DFT results

formula; space group; case; functional; calculated lowest direct bandgap [eV]; ΔE vs. the undeformed cell [meV per atom]; axial stress under uniaxial loading (tensile positive) [GPa]
RbScGaF7; Amm2; +2.4% uniaxial strain along [001]; hybrid DFT (HSE06); 7.048; 1.663; 1.931